First-principles data

Within DFT (PBEsol), GeLiNaSe₄Zn (Pc) is found to have a mean distance from Li to its 4 nearest neighbours of 2.607 Å and a mean distance from Na to its 4 nearest neighbours of 2.796 Å.

Within r2SCAN meta-GGA, Li2PbSnS2Se2 (C2) is found to have a mean distance from Li to its 4 nearest neighbours of 2.544 Å.